DFT results

r²SCAN+rVV10 gives a surface N atom (bonded to 4 Al; 0.1 Å below the adsorbate-free surface's top heavy atom) beside reacted CF2 (split into CF (on Al and N) and F (on Al)) on AlN(10-10) (clean surface) (surface coverage 1.08 nm⁻²) (remark: other products may be lower) a shortest N-Al bond distance of 1.87 angstrom and a longest N–Al bond length of 1.95 angstrom.